Crystal	Space group	System	Functional	Remark	Result
Pt3Pd2In	Fddd	at 7.5 GPa	PBEsol+DMFT	-	largest lasting moment of a d shell in the paramagnet 0.028 μB; largest instantaneous moment of a d shell 0.706 μB; mass enhancement of the quasiparticles 1.015
Nb2Ru3Ti2W	No. 99	-	HSE06	-	lowest optical phonon at the zone centre (negative if imaginary) -40.58 cm⁻¹
AsCd4CsN2	No. 123	in the CsZn4N2As lattice	LDA	-	density of states within about 0.2 eV of the Fermi level 0.163 states/eV per atom
BiHfPd	No. 189	-	PBEsol	-	density of states within about 0.2 eV of the Fermi level 0.751 states/eV per atom
AlCo3Fe2	No. 164	-	MACE-MPA-0 (machine-learned potential)	without LO-TO splitting	highest zone-center phonon 343 cm-1
Ca5S4Se	No. 12	+0.75% [001]/[010] shear strain	HSE06	-	mean distance to the nearest neighbour 2.843 Å; shortest distance from Se to its first shell of neighbours 2.917 Å; longest distance from Se to its first shell of neighbours 2.934 Å
Co4FeGa3	No. 123	-	SOGGA11	-	magnetic moment 0.67 μB/atom
AuBa2O6Y	No. 123	P4/mmm atomic arrangement with 33% mixed pairs	r2SCAN+D3(BJ)-ATM	-	calculated band gap 0.00 eV
B4CoCr6Fe	No. 38	+1.6% (001) biaxial strain	PBEsol	-	calculated band gap 0.00 eV
In2TeSe	P-6m2	-	HSE06+D3	-	calculated smallest direct gap 0.719 eV
Ga2Te3	No. 109	in the Al2Te3 lattice	PBEsol	-	mean distance to the nearest neighbour 2.599 Å; mean distance from the Ga site to its 4 nearest neighbours 2.639 Å
FeLuNSe	No. 123	-	rSCAN	not the ground state; doubtful: it includes the strain energy of another functional's geometry	formation energy -0.73 eV/atom
CoIn4Cu5	P3m1	-	LDA	doubtful	spin polarisation near the Fermi level -37.83 %
C2H7N3Se2	No. 2	-	rVV10	-	shear modulus (Hill average) 10.70 GPa; Young's modulus (Hill average) 27.75 GPa; Poisson's ratio (Hill average) 0.297
I5TlZn2	No. 5	in the CsZn2I5 lattice	LDA	-	calculated band gap 2.89 eV
F5GaNi	No. 71	-	HSE06	-	largest spin moment on one atom 1.830 μB
Cd2NiO3	No. 164	ferromagnetic alignment	PBEsol	-	calculated band gap 0.00 eV
CdNa6Sn2	No. 12	-1% (100) biaxial strain	r²SCAN	-	density of states within about 0.2 eV of the Fermi level 0.086 states/eV per atom; energy relative to the unstrained cell 1.062 meV/atom; mean in-plane stress, positive in tension -0.483 GPa
Ag3AuIn8	No. 98	-	BEEF-vdW	doubtful: it includes the strain energy of another functional's geometry	formation energy -0.02 eV/atom
As2HfMn2	No. 139	-0.5% (110) biaxial strain	HSE06	-	calculated band gap 0.00 eV
RhSi	No. 12	-	PBEsol	-	reflectance at 589 nm 48.43 %; refractive index at 589 nm 4.180; extinction coefficient at 589 nm 2.364; refractive index at 193 nm 2.440; extinction coefficient at 193 nm 2.247
Ba3Bi4Cu2Mg2	No. 164	+2% (0001) biaxial strain	vdW-DF2	-	volume 36.5 Å³/atom
O8RhSSe	No. 8	pressure: 8 GPa	PBEsol+DMFT	-	largest lasting moment of a d shell in the paramagnet 0.837 μB; largest instantaneous moment of a d shell 1.424 μB
AsAuCa	No. 187	uniaxial strain ∥ [1-100]: +2.4%	MS-PBEl	-	density of states within about 0.2 eV of the Fermi level 0.252 states/eV per atom; mean Fermi velocity 4.607 10⁵ m/s; energy relative to the unstrained cell 3.831 meV/atom; uniaxial stress, positive in tension 2.146 GPa